Computed values

At the PBEsol+D3 level, ordered Mg$_{0.5}$Zn$_{0.5}$Se (space group P3m1, #156) shows a directionally averaged hole effective mass (harmonic mean) of 0.355 m₀.
At the mBJ level, ZnSiN$_{2}$ (space group P3m1, #156) (+2% biaxial strain in (0001), no Poisson relaxation) shows a directionally averaged hole effective mass (harmonic mean) of 0.825 m₀.